crystal  system  theory  remark  reaction energy (from the separated reactants to the adsorbed products) [eV]
methylated amorphous SiO₂ with 2.8 Si-CH₃/nm² and 1.4 OH/nm² (model of SiOCH)  reaction O-H* + Ru(cymene)(chd) → O-Ru(cymene)(chd·H)* (Ru(cymene)(chd) = (1,3-cyclohexadiene)(p-cymene)ruthenium) at a full inhibitor layer of (dimethylamino)trimethylsilane (bound by SiMe3(NMe2) + H* → SiC3H9* + C2H7N; 0.7 per nm²), supercell area of 1.45 nm²  HSE06-D3(BJ)//r²SCAN+rVV10  not checked against measurements; one patch of a glass that a learned potential made; the slab may have a lower form  -0.39